DFT results

Within HSE06+D3, trigonal YScH2ClI3 in P3m1 is found to have a volume of 24 Å³/atom. tetragonal Ti6CoAg in I4/mmm was studied in GGA-PBEsol, where its volume equals 15 Å³/atom. AgCuAl2S4 in I-42m was studied in r²SCAN, where its volume equals 20 Å³/atom. monoclinic In4GaSb2As3 in Cm (+1% biaxial strain in the (100) plane) was studied in GAM, where its volume equals 33 Å³/atom. Within r²SCAN, rhombohedral Ag3AsSe3 in R3c (+0.75% biaxial strain in the (0001) plane) (remark: doubtful) is found to have an electron effective mass of 0.38 m_e. monoclinic Mg2Nb2O7 in C2/m was studied in DD-r2SCANH, where its calculated smallest direct gap equals 6.351 eV and its median energy of the optical transitions equals 11.05 eV. Within r²SCAN, tetragonal KLaTi2O6 in P4/mmm is found to have a lattice constant a of 3.906 Å, a lattice constant c of 7.839 Å, a density of 5.133 g/cm³ and a mean distance to the nearest neighbour of 2.101 Å. cubic K2ScRuO6 in Fm-3m was studied in r²SCAN, where its bulk modulus equals 145 GPa. Within PET-OMat-S (machine-learned potential), monoclinic Li2CdGeS3Se in Cm is found to have a shear modulus (Hill average) of 17.57 GPa, a Young's modulus (Hill average) of 45.71 GPa, a Poisson's ratio (Hill average) of 0.301, a longitudinal speed of sound in a polycrystal of 4.231 km/s, a transverse speed of sound in a polycrystal of 2.258 km/s and an elastic Debye temperature of 265.9 K. Within HSE06+D3, rhombohedral H6SeSBr2 in R3m is found to have a volume of 16 Å³/atom. Within r²SCAN, tetragonal SrHg2Ga2 in P4/nmm is found to have a volume of 24 Å³/atom. trigonal Ta3V7FeAl in P3m1 was studied in SevenNet-0 (machine-learned potential), where its bulk modulus equals 212 GPa.